WC run on MnNi5Pt4 [P4/m, tetragonal] finished: net spin moment = 0.77 μ_B/atom
SevenNet-0 (machine-learned potential) run on AlB2O6Y [R-3, rhombohedral] finished: lowest Γ-point phonon frequency excluding acoustic modes (imaginary reported as negative) = 148.5 cm^-1
LDA run on CdSbTe2Cl [C2/m] (remark: doubtful: it includes the strain energy of another functional's geometry) finished: formation energy = -0.39 eV per atom
PBEsol+SOC run on Co2MoRu3 [P-6m2, hexagonal] finished: net spin moment = 0.38 μ_B/atom
HSEsol run on Al9In3N2 [P-3m1, trigonal] finished: calculated band-gap energy = 0.00 eV
PBEsol run on Ag2CuMn3 [Pm, monoclinic] finished: net spin moment = 0.64 μ_B/atom
PET-MAD-S 1.6 (machine-learned potential) run on BaBiLiTe3 [P2_1/m, monoclinic] finished: K_0 = 29 GPa
r2SCAN run on F8SnSr2 [C2/m, monoclinic] finished: formation energy = -3.58 eV per atom
PBEsol+DMFT run on Cr2N4TiV [Pmm2, orthorhombic] finished: largest long-lived d-shell local moment in the paramagnetic state = 2.376 Bohr magnetons, max. instantaneous d moment = 2.729 Bohr magnetons
r²SCAN+rVV10 run on La5Pb3Zn [P6_3/mcm, hexagonal], ε_biax = -1.6% in the (0001) plane finished: calculated band-gap energy = 0.00 eV
r²SCAN+rVV10 run on MoNbTe6W [Cm, monoclinic] finished: density of states within about 0.2 eV of the Fermi energy = 0.442 states/eV per atom
HSE03 run on Cu2MnPt [P4/mmm, tetragonal] finished: density of states within about 0.2 eV of the Fermi energy = 0.170 states/eV per atom, spin polarization around the Fermi energy = -6.87 %, max. atomic spin moment m_s = 4.339 Bohr magnetons